When Ag2Hg2SiSe3S2 (space group C2) is calculated with DFT-r2SCAN, the density is 6.32 g/cm³ and the cohesive energy is 2.82 eV/atom.
We ran DFT-r2SCAN on ThPd3Be2 (space group P6/mmm) and found that its density is 10.26 g/cm³, its cohesive energy is 4.97 eV/atom and its states at Fermi level is 0.38 per eV per atom.
When spinel Y2MgTe4 is calculated with r²SCAN+rVV10, the density is 4.86 g/cm³, the energy above competing phases is 11 meV/atom and the cohesive energy is 4.40 eV/atom.
When CaHg2O2 (space group P63/mmc) is calculated with DFT-r2SCAN, the density is 8.02 g/cm³, the energy above competing phases is 32 meV/atom and the cohesive energy is 3.24 eV/atom.
When RbYS2 (space group R-3m) is calculated with r²SCAN+rVV10, the density is 3.67 g/cm³, the energy above competing phases is -205 meV/atom and the cohesive energy is 5.01 eV/atom.
We ran vdW-DF3-opt2 on AlSbO3 (space group R-3) and found that its density is 4.61 g/cm³ and its energy above competing phases is 12 meV/atom.
We ran DFT-r2SCAN on FeTiMo15S31 (space group P1) and found that its density is 4.75 g/cm³, its energy above competing phases is 61 meV/atom, its cohesive energy is 4.79 eV/atom and its states at Fermi level is 0.09 per eV per atom.
We ran DFT-r2SCAN on Pb3Mn2V3O12F (space group P63/m) and found that its density is 6.22 g/cm³, its energy above competing phases is 63 meV/atom and its cohesive energy is 5.23 eV/atom.